DFT results

LDA gives (Y, Al) co-substituted perovskite BaTiO₃ (2 Y on Ba sites and 2 Al on Ti sites per 8 formula units) (single SQS realization, stress-free, space group Cm, pseudocubic a ≤ b ≤ c, single-domain, 0 K, fixed-strain (clamped) response) (remark: the same calculation in r2SCAN+rVV10 missed its lab check; the cell is polar, so this may be a frozen ferroelectric's response) a lowest principal static k-value of 37.0, a middle eigenvalue of ε_static of 96.8 and a largest eigenvalue of the static dielectric tensor of 101.
r2SCAN+rVV10 with PBEsol's Born charges and ε∞ predicts that a perovskite SrTiO₃ supercell of 8 formula units with 1 Sr replaced by Bi and another 1 by Na (most stable configuration found, fully relaxed, P1 symmetry, pseudocubic a ≤ b ≤ c, clamped single-domain values at 0 K) (remark: this method missed its lab check; a very soft mode makes the permittivity uncertain along one axis; functionals disagree over twofold along one direction; functionals give different space groups; the cell is polar, so this may be a frozen ferroelectric's response; its force constants are noisier than usual; omits the quantum motion that keeps real SrTiO3 non-polar) has a lowest principal static k-value of 50.6, a middle eigenvalue of ε_static of 199 and a largest eigenvalue of the static dielectric tensor of 850.
LDA predicts that (Zn, La) co-substituted perovskite BaTiO₃ (1 Zn on Ti sites and 2 La on Ba sites per 8 formula units) (Cm symmetry, lowest in energy of the configurations tested, zero-stress cell, axes apc ≤ bpc ≤ cpc, single domain at constant strain and 0 K) (remark: the same calculation in r2SCAN+rVV10 missed its lab check; a very soft mode makes the permittivity uncertain along one axis; the cell is polar, so this may be a frozen ferroelectric's response) has a lowest principal static k-value of 53.0, a middle eigenvalue of ε_static of 77.5 and a largest eigenvalue of the static dielectric tensor of 560.
PBEsol predicts that perovskite-phase SrZrO₃ with 1 yttrium substituted for zirconium and 1 hydrogen interstitial for every 8 formula units (most stable configuration found, fully relaxed, P1 symmetry, pseudocubic a ≤ b ≤ c, clamped single-domain values at 0 K) (remark: the same calculation in r2SCAN+rVV10 missed its lab check; the cell is polar, so this may be a frozen ferroelectric's response) has a lowest principal static k-value of 31.2, a middle eigenvalue of ε_static of 36.9 and a largest eigenvalue of the static dielectric tensor of 42.1.